Computed values

formula & space group & functional & result \\
\hline
ordered Ga$_{0.2}$Al$_{0.8}$N & I4/m, #87 & HSE06 & unit-cell edge length a 6.436 Å; lattice parameter c 4.067 Å; crystal density 4.883 g/cm³; average nearest-neighbor distance 2.008 Å; separation of the closest pair of atoms 2.002 Å \\
Ac1 O1 P1 Zn1 & R$\bar{3}$m, #166 & r²SCAN & unit-cell edge length a 4.124 Å; lattice parameter c 32.45 Å \\